| Crystal | Symmetry | Case | Theory | Remark | Result |
|---|---|---|---|---|---|
| 4H-SiC | P63mc | Mg on Si's site, on the quasi-cubic site of Si, net spin 2 μB at charge 0 and 1 μB at charge -1 | HSE | the carrier changes its orbital on the way; such barriers missed their lab check, and real ones can be far lower | Marcus barrier for hole capture in charge state -1 0.12 eV |
| monoclinic HfO2 | P21/c | H–H defect pair (H_i–H_i), net magnetization 1 μB (q = -1), 0 μB (q = -2), metastable geometry for q = -1 | DD-r²SCAN | one charge is never the lowest (negative U); it has rearranged away from the named sites; the pair isn't bound at some charges; the carrier changes its orbital on the way; the host also self-traps holes; such barriers missed their lab check, and real ones can be far lower | Marcus barrier for hole capture in charge state -2 0.27 eV |